| Compound | Method | Remark | Closest N separation at the energetically most favourable adsorption site [Å] | Height h at the preferred adsorption site, above the top atom of the clean surface [Å] | q_Bader at the most stable adsorption site [e] | abs(m_s) of the adatom from Hirshfeld partitioning, lowest-energy adsorption site [μ_B] |
|---|---|---|---|---|---|---|
| a single In adatom on θ-TaN(0001), with a full layer of NH in the places of the next N | rev-vdW-DF2 | an idealized termination | 2.42 | 0.78 | 0.62 | 0.00 |